First-principles data

DFT-LDA gives tetragonal MoSc2Si2 (No. 127) (remark: doubtful: it includes the strain energy of another functional's geometry) a ΔHf of -0.71 eV/atom.

HSE06 hybrid DFT gives the (10-10) surface plane of hexagonal CoIrTa (No. 194) (14.6 Å slab) a theoretical bandgap of 0.00 eV.

r2SCAN meta-GGA predicts that the (010) surface plane of monoclinic Cu2I3 (No. 9) (12.3 Å slab) has an electron work function of 5.90 eV.

PET-OMat-S (machine-learned potential) gives the (110) surface plane of monoclinic C4Sc2Zr3 (No. 12) (12.5 Å slab) a surface energy σ of 2.52 J/m^2.

DFT (PBEsol) predicts that Ti substituting for Mn in MnFeIr2Co2Ga2 (P-4m2) (1 in 4) has a substitution energy of -1.59 eV.

r2SCAN meta-GGA gives monoclinic BeHg2Mg2Se3Te2 (No. 8) a CBM effective mass of 0.13 mₑ.

OFR2 gives a neutral Cr vacancy in SrCr2As2 (I4/mmm) (25-atom cell) (remark: not the ground state) a density of states within about 0.4 eV of the Fermi energy of 0.632 states/eV per atom, a spin polarisation near the Fermi level of 0.30 %, a net spin magnetic moment per cell of 21.23 Bohr magnetons and a max. atomic spin moment ms of 2.621 Bohr magnetons.

DFT (PBEsol) predicts that orthorhombic BaO6PbTi2 (No. 25) has a CBM effective mass of 0.75 mₑ.